Relaxed structures from a DFT study of interstitial Li at the As core of the 30° Shockley partial in GaAs (F-43m)

They can include metastable forms and reference structures, such as a clean host or a free molecule. Learned potentials proposed many of the starting structures, and made any amorphous part.

The defect in the dipole's cell (As288Ga288Li, charge +1), relaxed in r2SCAN:
577
Lattice="21.4436 -19.6645 0.9696 20.3312 19.6645 -0.8532 0 0 16.0337" pbc="T T T"
As 12.496 9.408 -0.367
Ga 28.728 10.254 -0.281
As 17.19 6.13 -0.192
As 24.154 6.131 -0.155
Ga 19.511 6.941 -0.157
Ga 26.46 6.951 -0.205
As 19.489 9.398 -0.17
As 26.432 9.405 -0.209
Ga 14.829 10.214 -0.24
Ga 21.807 10.214 -0.162
As 14.856 12.676 -0.209
Ga 24.22 3.677 -0.101
As 21.817 12.673 -0.125
Ga 17.186 13.486 -0.138
Ga 24.13 13.496 -0.15
As 24.171 15.954 -0.073
As 17.253 15.944 -0.048
Ga 19.583 16.777 -0.025
As 12.837 -0.428 0.093
Ga 15.121 0.388 0.061
Ga 26.865 -2.857 0.234
Ga 12.941 -2.877 0.284
As 31.644 -3.587 0.393
Ga 10.708 -6.175 0.513
Ga 31.625 -6.069 0.491
As 10.676 -3.747 0.531
As 8.394 -6.973 0.605
Ga 6.149 -2.868 0.726
As 6.292 -0.4 0.847
Ga 33.998 -2.81 0.859
Ga 4.013 0.429 0.967
Li 9.254 0.895 0.985
As 41.214 -0.423 1.099
Ga 38.928 0.414 1.165
As 4.226 2.885 1.201
As 34.163 -0.369 1.289
Ga 6.575 3.698 1.264
As 6.639 6.154 1.363
Ga 34.49 3.75 1.507
As 34.529 6.19 1.541
Ga 8.984 6.934 1.549
Ga 11.33 10.253 1.612
As 11.384 2.771 1.66
As 32.191 2.995 1.678
As 13.674 6.108 1.714
Ga 29.91 7.006 1.674
As 29.893 9.445 1.695
Ga 13.727 3.64 1.777
Ga 27.682 3.684 1.85
As 27.623 6.14 1.79
Ga 16.005 6.932 1.797
Ga 22.992 6.941 1.849
As 15.995 9.394 1.778
As 22.963 9.396 1.839
Ga 18.32 10.208 1.831
Ga 25.274 10.215 1.804
As 25.272 12.668 1.84
As 18.432 2.856 1.9
As 25.384 2.859 1.908
Ga 20.743 3.672 1.913
As 20.679 6.127 1.855
As 18.339 12.669 1.869
Ga 20.66 13.488 1.886
As 23.224 -0.417 2.042
As 30.045 -0.408 1.952
Ga 18.582 0.405 2.046
Ga 25.524 0.405 2.006
As 20.714 15.947 1.973
Ga 23.033 16.782 1.952
As 16.29 -0.42 2.081
Ga 11.671 0.3 2.139
As 18.729 -16.787 2.211
Ga 21.042 -15.955 2.174
As 21.047 -3.683 2.185
Ga 16.401 -2.872 2.208
Ga 23.36 -2.87 2.188
As 21.109 -13.5 2.254
Ga 16.5 -12.666 2.315
Ga 23.43 -12.68 2.26
As 16.506 -10.217 2.337
As 23.454 -10.224 2.289
Ga 18.815 -9.403 2.292
Ga 25.779 -9.413 2.33
As 18.794 -6.951 2.272
As 25.772 -6.955 2.304
Ga 14.157 -6.147 2.348
Ga 21.105 -6.137 2.256
As 14.105 -3.697 2.289
As 28.055 -3.678 2.281
Ga 30.375 -2.821 2.319
Ga 28.097 -6.135 2.375
Ga 32.169 0.656 2.383
As 30.451 -10.255 2.477
Ga 11.879 -9.429 2.46
As 11.864 -6.991 2.489
As 32.794 -6.934 2.531
Ga 7.246 -6.171 2.629
Ga 9.552 -2.862 2.564
As 7.266 -3.728 2.697
Ga 35.134 -6.152 2.752
As 35.19 -3.693 2.843
Ga 37.544 -2.892 2.932
As 2.846 -0.415 2.954
Ga 0.558 0.422 3.021
Ga 7.422 0.383 2.955
As 9.64 -0.536 3.241
As 37.786 -0.437 3.151
Ga 35.503 0.366 3.256
As 7.741 2.845 3.276
As 35.616 2.854 3.465
Ga 10.137 3.576 3.591
As 10.154 6.066 3.582
Ga 33.381 6.994 3.563
As 12.491 9.4 3.642
Ga 31.087 3.851 3.692
As 31.052 6.265 3.682
Ga 12.484 6.921 3.691
Ga 28.737 10.227 3.723
As 14.928 2.836 3.83
As 28.843 2.863 3.842
As 17.187 6.124 3.817
Ga 26.464 6.95 3.8
As 19.486 9.394 3.838
As 26.431 9.401 3.797
Ga 14.822 10.214 3.769
Ga 21.803 10.209 3.846
As 14.845 12.68 3.801
As 21.917 2.855 3.928
Ga 17.246 3.669 3.882
Ga 24.22 3.672 3.906
As 24.158 6.127 3.851
Ga 19.508 6.937 3.851
As 21.811 12.667 3.882
Ga 17.176 13.486 3.874
Ga 24.124 13.487 3.857
As 24.162 15.944 3.937
Ga 22.063 0.402 4.035
Ga 28.918 0.382 3.977
As 17.233 15.945 3.971
Ga 19.561 16.777 3.988
As 19.769 -0.416 4.051
As 26.632 -0.42 4.053
Ga 15.145 0.39 4.086
As 22.183 -16.781 4.173
Ga 17.576 -15.962 4.23
Ga 24.512 -15.948 4.18
As 17.58 -3.69 4.209
As 24.535 -3.689 4.216
Ga 19.881 -2.869 4.179
As 12.867 -0.455 4.184
As 17.642 -13.504 4.303
As 24.585 -13.493 4.267
Ga 19.952 -12.681 4.265
Ga 26.918 -12.681 4.329
As 19.97 -10.225 4.294
As 26.952 -10.219 4.349
Ga 22.286 -9.409 4.289
As 15.331 -6.962 4.337
As 22.271 -6.953 4.269
Ga 17.634 -6.142 4.279
Ga 24.592 -6.144 4.293
Ga 12.955 -2.908 4.312
Ga 26.854 -2.866 4.25
As 13.05 -10.237 4.437
Ga 15.351 -9.409 4.352
As 29.3 -6.932 4.405
As 31.66 -3.584 4.397
Ga 29.288 -9.406 4.455
Ga 10.712 -6.202 4.52
Ga 31.63 -6.068 4.497
As 10.679 -3.771 4.534
As 8.396 -6.996 4.61
Ga 6.146 -2.903 4.731
Ga 34.037 -2.848 4.852
As 6.243 -0.435 4.909
Ga 32.251 0.651 4.866
Ga 3.978 0.432 4.984
As 41.157 -0.421 5.122
Ga 38.867 0.415 5.204
As 4.223 2.885 5.212
As 34.374 -0.434 5.283
Ga 6.576 3.697 5.278
As 6.637 6.153 5.372
Ga 34.51 3.754 5.485
As 34.537 6.191 5.549
Ga 8.985 6.928 5.549
As 32.226 2.975 5.643
Ga 11.327 10.252 5.618
As 11.376 2.769 5.676
As 13.673 6.102 5.721
Ga 29.905 7.006 5.714
As 29.893 9.44 5.718
Ga 13.712 3.633 5.794
Ga 27.673 3.685 5.829
As 27.617 6.14 5.799
Ga 16.002 6.929 5.804
As 15.993 9.39 5.783
As 22.959 9.39 5.846
Ga 18.318 10.203 5.838
Ga 25.27 10.2 5.812
As 25.26 12.65 5.848
As 30.242 -0.352 5.949
As 18.44 2.856 5.905
As 25.377 2.857 5.917
Ga 20.749 3.672 5.92
As 20.68 6.125 5.862
Ga 22.992 6.937 5.854
As 18.337 12.662 5.874
Ga 20.656 13.483 5.892
Ga 18.625 0.407 6.046
Ga 25.489 0.403 6.043
As 20.705 15.941 5.975
Ga 23.018 16.778 5.955
As 16.348 -0.427 6.073
As 23.199 -0.421 6.068
As 18.713 -16.786 6.225
Ga 21.029 -15.953 6.186
As 21.045 -3.685 6.199
Ga 16.427 -2.88 6.212
Ga 23.356 -2.873 6.2
Ga 11.62 0.348 6.169
As 21.103 -13.497 6.264
Ga 16.505 -12.665 6.321
Ga 23.424 -12.674 6.271
As 16.508 -10.217 6.35
As 23.453 -10.217 6.298
Ga 18.816 -9.404 6.303
Ga 25.78 -9.404 6.342
As 18.794 -6.952 6.287
As 25.778 -6.944 6.313
Ga 21.105 -6.139 6.268
As 14.141 -3.725 6.292
As 28.077 -3.657 6.286
Ga 30.403 -2.785 6.318
Ga 14.176 -6.173 6.354
Ga 28.107 -6.12 6.381
As 30.45 -10.259 6.483
Ga 11.891 -9.469 6.461
As 11.891 -7.042 6.471
As 32.789 -6.935 6.541
Ga 7.235 -6.209 6.632
Ga 9.55 -3.033 6.6
As 7.234 -3.771 6.711
Ga 35.127 -6.152 6.771
As 35.173 -3.691 6.878
Ga 7.341 0.424 6.942
Ga 37.52 -2.879 6.952
As 2.807 -0.418 6.953
Ga 0.537 0.427 7.016
As 9.517 -0.63 7.192
As 37.699 -0.418 7.202
Ga 35.403 0.444 7.342
As 7.754 2.847 7.284
As 35.595 2.902 7.487
Ga 10.153 3.59 7.603
As 10.153 6.075 7.589
Ga 33.379 6.982 7.578
As 12.492 9.403 7.648
Ga 31.087 3.73 7.68
As 31.071 6.18 7.684
Ga 12.486 6.927 7.695
Ga 28.728 10.228 7.732
As 14.947 2.846 7.832
As 28.814 2.885 7.842
As 17.193 6.13 7.824
Ga 26.459 6.941 7.811
As 19.486 9.396 7.847
As 26.428 9.392 7.807
Ga 14.825 10.211 7.776
As 14.851 12.673 7.807
Ga 29.001 0.441 7.914
As 21.917 2.854 7.939
Ga 17.258 3.677 7.887
Ga 24.221 3.674 7.916
As 24.152 6.126 7.861
Ga 19.512 6.94 7.859
Ga 21.803 10.208 7.854
As 21.805 12.664 7.89
Ga 17.18 13.483 7.879
Ga 24.117 13.48 7.863
As 24.14 15.936 7.939
As 26.7 -0.408 8.033
As 17.242 15.942 7.97
Ga 19.568 16.775 7.994
As 12.96 -0.462 8.097
As 19.754 -0.416 8.08
Ga 15.207 0.404 8.054
Ga 22.046 0.401 8.06
As 22.179 -16.779 8.179
Ga 17.573 -15.955 8.247
Ga 24.508 -15.944 8.187
As 17.578 -3.691 8.228
As 24.544 -3.682 8.224
Ga 19.879 -2.869 8.193
As 17.639 -13.499 8.317
As 24.583 -13.491 8.274
Ga 19.95 -12.679 8.277
Ga 26.918 -12.685 8.339
As 19.971 -10.223 8.305
Ga 22.288 -9.406 8.301
As 22.275 -6.95 8.279
Ga 17.632 -6.144 8.293
Ga 24.596 -6.138 8.302
Ga 12.992 -2.919 8.295
Ga 26.864 -2.857 8.252
As 26.951 -10.222 8.359
Ga 15.346 -9.418 8.367
As 15.328 -6.969 8.358
As 29.296 -6.933 8.414
As 31.643 -3.586 8.41
As 13.041 -10.241 8.463
Ga 29.286 -9.408 8.46
Ga 10.739 -6.305 8.496
Ga 31.624 -6.069 8.507
As 10.76 -3.897 8.495
As 8.397 -7.005 8.614
Ga 6.109 -2.9 8.73
Ga 33.997 -2.809 8.876
As 6.136 -0.426 8.876
Ga 3.898 0.446 8.989
As 41.183 -0.424 9.127
Ga 38.904 0.416 9.189
As 4.217 2.889 9.22
As 34.164 -0.368 9.306
Ga 6.586 3.683 9.282
As 6.637 6.143 9.383
Ga 34.489 3.749 9.531
As 34.529 6.19 9.571
Ga 8.983 6.932 9.556
Ga 11.328 10.253 9.625
As 9.578 -0.628 9.749
As 11.428 2.807 9.67
As 32.19 2.995 9.698
As 13.688 6.129 9.725
Ga 29.91 7.002 9.693
As 29.894 9.44 9.716
Ga 13.744 3.67 9.795
As 27.623 6.139 9.809
Ga 16.015 6.944 9.813
As 15.999 9.402 9.794
Ga 18.323 10.212 9.848
Ga 25.273 10.207 9.819
As 25.267 12.658 9.85
As 18.437 2.858 9.915
As 25.383 2.859 9.926
Ga 20.746 3.673 9.93
Ga 27.681 3.683 9.869
As 20.68 6.127 9.871
Ga 22.992 6.94 9.865
As 22.962 9.394 9.855
As 18.338 12.67 9.886
Ga 20.657 13.487 9.904
As 30.045 -0.408 9.971
Ga 11.77 0.386 10.031
Ga 25.524 0.405 10.028
As 20.705 15.944 9.99
Ga 23.02 16.776 9.967
As 16.304 -0.418 10.102
As 23.224 -0.417 10.069
Ga 18.591 0.408 10.07
As 18.72 -16.787 10.231
Ga 21.031 -15.951 10.194
As 21.049 -3.683 10.21
Ga 16.416 -2.871 10.226
Ga 23.361 -2.869 10.209
As 21.104 -13.498 10.274
Ga 16.5 -12.668 10.337
Ga 23.424 -12.677 10.281
As 23.451 -10.222 10.309
Ga 18.815 -9.405 10.314
As 18.795 -6.952 10.298
As 25.771 -6.953 10.323
Ga 21.107 -6.137 10.277
As 14.127 -3.709 10.312
As 28.054 -3.677 10.299
Ga 30.374 -2.821 10.337
As 16.507 -10.219 10.364
Ga 25.777 -9.411 10.351
Ga 14.165 -6.16 10.367
Ga 28.096 -6.134 10.392
Ga 9.568 -3.006 10.425
Ga 32.17 0.656 10.402
As 30.449 -10.256 10.49
Ga 11.884 -9.444 10.489
As 11.873 -7.008 10.517
As 32.793 -6.934 10.547
Ga 7.242 -6.195 10.633
As 7.256 -3.753 10.683
Ga 35.133 -6.152 10.77
Ga 7.502 0.405 10.754
As 35.188 -3.693 10.861
Ga 37.541 -2.892 10.953
As 2.796 -0.422 10.979
Ga 0.522 0.425 11.05
As 37.781 -0.438 11.179
Ga 35.498 0.365 11.281
As 7.808 2.822 11.27
As 35.615 2.853 11.487
Ga 10.184 3.602 11.599
As 10.164 6.084 11.589
Ga 33.378 7.006 11.592
Ga 31.086 3.854 11.711
As 31.051 6.269 11.703
Ga 12.495 6.935 11.703
As 12.495 9.41 11.657
Ga 28.739 10.238 11.739
As 14.937 2.857 11.842
As 17.192 6.131 11.833
Ga 26.465 6.956 11.818
As 26.434 9.408 11.814
Ga 14.827 10.221 11.786
As 14.848 12.685 11.818
As 21.916 2.857 11.947
As 28.843 2.865 11.861
Ga 17.256 3.675 11.898
Ga 24.219 3.675 11.924
As 24.159 6.13 11.869
Ga 19.512 6.942 11.868
As 19.49 9.398 11.855
Ga 21.807 10.213 11.863
As 21.817 12.67 11.897
Ga 17.179 13.489 11.893
Ga 24.131 13.49 11.87
As 24.176 15.947 11.941
Ga 28.918 0.383 11.996
As 17.237 15.947 11.991
Ga 19.566 16.777 12.009
As 12.805 -0.435 12.113
As 19.758 -0.414 12.082
As 26.633 -0.419 12.073
Ga 15.098 0.41 12.069
Ga 22.055 0.404 12.06
As 22.178 -16.78 12.19
Ga 24.51 -15.948 12.198
As 17.575 -3.685 12.237
As 24.536 -3.688 12.236
Ga 19.877 -2.866 12.201
Ga 17.573 -15.962 12.252
As 17.642 -13.505 12.325
As 24.584 -13.494 12.286
Ga 19.951 -12.681 12.287
Ga 26.921 -12.689 12.347
As 19.971 -10.225 12.315
Ga 22.286 -9.408 12.31
As 22.272 -6.953 12.29
Ga 17.63 -6.138 12.301
Ga 24.592 -6.142 12.312
Ga 12.944 -2.887 12.297
Ga 26.854 -2.865 12.269
As 26.953 -10.225 12.367
Ga 15.348 -9.403 12.376
As 15.325 -6.956 12.367
As 29.3 -6.933 12.421
As 31.659 -3.585 12.415
As 13.045 -10.221 12.478
Ga 29.287 -9.407 12.469
Ga 10.689 -6.139 12.503
Ga 31.63 -6.069 12.514
As 10.649 -3.679 12.502
As 8.393 -6.981 12.624
Ga 6.163 -2.899 12.728
As 6.329 -0.433 12.773
Ga 34.036 -2.849 12.872
Ga 4.037 0.421 12.939
Ga 32.251 0.651 12.885
As 41.159 -0.423 13.159
Ga 38.867 0.415 13.233
As 4.241 2.874 13.217
As 34.371 -0.436 13.305
Ga 6.6 3.664 13.262
As 6.649 6.13 13.381
Ga 34.509 3.755 13.505
As 34.537 6.194 13.569
Ga 8.989 6.932 13.558
Ga 11.329 10.254 13.635
As 11.411 2.823 13.677
As 32.227 2.976 13.661
As 13.686 6.128 13.737
Ga 29.906 7.02 13.733
As 29.89 9.459 13.738
Ga 13.736 3.668 13.809
Ga 27.673 3.692 13.847
As 27.619 6.148 13.817
Ga 16.014 6.944 13.821
As 16.001 9.402 13.8
Ga 25.274 10.213 13.83
As 18.434 2.859 13.925
As 25.378 2.861 13.935
Ga 20.745 3.672 13.939
As 20.68 6.127 13.88
Ga 22.993 6.942 13.872
As 22.964 9.396 13.863
Ga 18.326 10.212 13.855
As 18.347 12.67 13.892
As 25.269 12.666 13.864
Ga 20.668 13.491 13.91
As 30.242 -0.352 13.967
As 20.728 15.949 13.992
Ga 23.049 16.784 13.969
As 16.275 -0.414 14.088
As 23.198 -0.419 14.086
Ga 11.595 0.394 14.069
Ga 18.573 0.407 14.062
Ga 25.487 0.406 14.061
As 18.715 -16.787 14.243
Ga 21.031 -15.955 14.205
As 21.043 -3.684 14.218
Ga 16.396 -2.866 14.226
Ga 23.354 -2.871 14.219
As 21.105 -13.499 14.283
Ga 16.506 -12.662 14.34
Ga 23.426 -12.676 14.29
As 23.455 -10.219 14.316
Ga 18.816 -9.402 14.322
As 18.792 -6.95 14.306
As 25.78 -6.946 14.329
Ga 21.103 -6.137 14.286
As 14.1 -3.69 14.308
As 28.078 -3.659 14.304
Ga 30.403 -2.786 14.335
As 16.508 -10.214 14.37
Ga 25.782 -9.405 14.358
Ga 14.152 -6.141 14.369
Ga 28.109 -6.121 14.398
As 30.451 -10.256 14.498
Ga 11.87 -9.4 14.483
As 11.846 -6.951 14.497
As 32.79 -6.934 14.559
Ga 9.538 -2.908 14.586
Ga 7.241 -6.176 14.651
As 7.249 -3.735 14.721
Ga 35.129 -6.151 14.79
Ga 7.424 0.395 14.809
As 35.175 -3.691 14.896
Ga 37.524 -2.88 14.971
As 9.604 -0.546 14.978
As 2.894 -0.414 14.953
Ga 0.599 0.42 15.027
As 37.701 -0.419 15.226
As 7.768 2.844 15.306
Ga 35.405 0.443 15.361
As 35.599 2.901 15.503
Ga 10.165 3.629 15.594
As 10.157 6.099 15.607
Ga 33.374 6.999 15.588
Ga 31.087 3.735 15.696
As 31.071 6.186 15.699
Ga 12.495 6.934 15.714
As 14.936 2.84 15.849
Ga 29.002 0.443 15.93
As 28.815 2.888 15.858
Ga 17.249 3.674 15.908
As 26.702 -0.407 16.047
As 21.915 2.856 15.956
As 19.735 -0.415 16.085
Ga 22.034 0.402 16.071
As 22.194 -16.783 16.191
Ga 24.523 -15.955 16.198
As 17.561 -3.683 16.238
As 24.545 -3.682 16.239
Ga 19.866 -2.868 16.206
Ga 17.576 -15.957 16.264
As 17.642 -13.5 16.332
As 24.591 -13.499 16.287
Ga 19.952 -12.68 16.294
Ga 26.926 -12.692 16.346
As 19.974 -10.224 16.321
Ga 22.289 -9.406 16.316
As 22.277 -6.951 16.295
Ga 17.621 -6.137 16.305
Ga 24.597 -6.138 16.317
As 26.954 -10.227 16.37
Ga 15.341 -9.405 16.38
As 15.315 -6.954 16.367
As 29.297 -6.935 16.431
As 13.033 -10.218 16.466
Ga 29.287 -9.41 16.478
